| Formula | Space group | System | Theory | Result |
|---|---|---|---|---|
| wurtzite CdSe | - | Re substitutional on Cd | HSE | d_min(Re–Se), q = +3 2.34 Å; Re off-site displacement, q = +3 0.02 Å; d_min(Re–Se), q = +2 2.38 Å; Re off-site displacement, q = +2 0.02 Å; d_min(Re–Se), q = 0 2.58 Å; Re off-site displacement, q = 0 0.03 Å |
| MgZn₇Se₈ | F4̄3m | Re substitutional on Mg, chemically ordered alloy | DD-RSH-CAM | d_min(Re–Se), q = 0 2.58 Å; Re off-site displacement, q = 0 0.01 Å |